formula & space group & case & theory & remark & E$_{vac}$ − E$_{VBM}$ [eV] \\
\hline
InSbSe$_3$ & Pnma & (001)-oriented surface & r²SCAN+rVV10 & - & 5.76 \\
KGdCuO3 & P21/m & (001) surface & r²SCAN+U+rVV10 & - & 3.84 \\
Ca$_3$UO$_6$ & R-3 & (01-12)-oriented surface & r²SCAN & - & 4.63 \\
Sr$_3$CaSi$_2$O$_8$ & C2/c & (310)-oriented surface & r²SCAN & - & 5.03 \\
KTmBr$_4$ & C2/c & (110)-oriented surface & r²SCAN+rVV10 & 4f levels left out & 6.90 \\
La$_3$Ni$_2$O$_7$-2222 & Cmcm & (100)-oriented surface & r²SCAN & - & 3.14 \\
LaInS3 & Pnma & (001) surface & r²SCAN & - & 6.46 \\
GaAlN$_2$ & Pna2$_1$ & (120)-oriented surface & r²SCAN+rVV10 & - & 5.87 \\
Na2Ga4O7 & P-31m & (10-10) surface & r²SCAN+rVV10 & - & 6.07 \\
Pb$_2$TeSe & R-3m & (10-14)-oriented surface & r²SCAN+rVV10 & - & 4.69 \\
AgUF$_6$ & P4$_2$/mcm & (102)-oriented surface & r²SCAN+rVV10 & - & 7.13 \\
Cu2ZnGeTe2S2 & C2 & (100) surface & r²SCAN & - & 4.76 \\
PbMo2O5(SeO3)2 & P-1 & (100) surface & r²SCAN & - & 7.41 \\
Rb$_2$MgBr$_4$ & I4/mmm & (001)-oriented surface & r²SCAN+rVV10 & - & 6.07 \\
Ca$_3$ZnMnO$_6$ & R-3c & (11-20)-oriented surface & r²SCAN & - & 3.93 \\
Mg2TeO5 & Cmcm & (110) surface & r²SCAN & - & 7.09 \\
SrYAgSe$_3$ & Cmcm & (011)-oriented surface & r²SCAN & - & 5.20 \\
tetragonal TiSnO$_3$ & - & (100)-oriented surface & r²SCAN+U+rVV10 & - & 5.15 \\
stillwellite-type BaBAsO$_5$ & - & (10-10)-oriented surface & r²SCAN+rVV10 & - & 7.01 \\
BiGeTe$_3$ & R-3 & (0001)-oriented surface & r²SCAN+D4 & - & 5.25 \\
CeHf$_2$N$_4$ & Pnma & (001)-oriented surface & r²SCAN+rVV10 & - & 4.48 \\
CsLaZnTe$_3$ & Cmcm & (010)-oriented surface & r²SCAN+rVV10 & - & 3.36 \\
CsPrO$_2$ & P6$_3$/mmc & (0001)-oriented surface & r²SCAN & 4f levels left out & 2.24 \\
ZnIn$_2$GeN$_4$ & I-42m & (102)-oriented surface & r²SCAN+rVV10 & - & 5.30 \\
Cu$_2$ZnSnSe$_4$ & I-42m & (001)-oriented surface & r²SCAN+rVV10 & - & 4.92 \\
Cu$_3$InO$_6$ & Cmmm & (021)-oriented surface & r²SCAN & - & 6.13 \\
Mg2SnGeN4 & Pc & (010) surface & r²SCAN+rVV10 & - & 5.19 \\
Sr$_3$N$_2$ & Ia-3 & (111)-oriented surface & r²SCAN & - & 2.02 \\
stannite Cu$_2$CdSnSe$_4$ & I-42m & (001)-oriented surface & r²SCAN+rVV10 & - & 5.03 \\
La$_2$Pd$_2$O$_5$ & P4$_2$/m & (100)-oriented surface & r²SCAN & - & 4.62 \\
Rb$_8$Ta$_6$O$_{19}$ & I4/m & (101)-oriented surface & r²SCAN & - & 4.45 \\
ZrNbO4 & C2/m & (010) surface & r²SCAN & - & 3.75 \\